DFT results

Crystal, Space group, System, Theory, Remark, Result
Fe5WSi4, P4/mmm, -, TM, doubtful: it includes the strain energy of another functional's geometry, E_f -0.53 eV per atom
AlB2N2P, P3m1, -, ωB97X, -, calculated direct band gap 6.659 eV
Bi2OS2, P4/nmm, -, vdW-DF-C09, -, GH 31.94 GPa; Hill Young's modulus EH 83.24 GPa; C11 138.6 GPa; C12 78.05 GPa; C13 40.00 GPa
Ga2SeTe2, Imm2, +2.25% uniaxial strain along [100], TASK, -, directionally averaged hole effective mass (harmonic mean) 0.782 m_e
V2Sn3S6Se4, P3m1, -, rev-vdW-DF2, -, electron spin polarization in an energy window around EF 67.70 %; largest on-site spin moment 1.196 Bohr magnetons
ZrTaSnS6, Cm, -, rVV10, -, bulk elastic modulus 37 GPa
SnPbHg6Se6Te2, Pm, -, HSEsol, -, calculated bandgap energy 0.00 eV
Au7Pb, Fm-3m, -, LDA, -, bulk elastic modulus 158 GPa
AuZn2Ag, P4/mmm, -, PET-MAD-S 1.6 (machine-learned potential), -, bulk elastic modulus 97 GPa
ordered YSc0.5Ga0.5N2, Pmmm, -, EV93, -, CBM effective mass 0.22 m_e
LaAuZn2Si, Imm2, -1.2% [100] uniaxial strain, r2SCAN, -, cell volume per atom 19.3 Å3/atom
Pb2NiAsO6, I4/mmm, -, PBE+U, -, E_f -1.37 eV per atom
CaAgSb, P-6m2, -, PET-MAD-S 1.6 (machine-learned potential), -, lowest zone-center optical phonon frequency (negative if imaginary) -27.21 cm⁻¹
LaYFe2CGe2, Cm, +1% [100] uniaxial strain, r2SCAN, -, longest La–neighbour distance in the first coordination sphere 2.722 angstrom; average strain perpendicular to the loading direction -0.184 %
YLuAl2O6, P-3m1, -, revTPSS, -, CBM effective mass 0.37 m_e
SnGe3C, Imm2, -, BEEF-vdW, -, mean density of states in a window of roughly ±0.2 eV centred on EF 0.193 states/eV per atom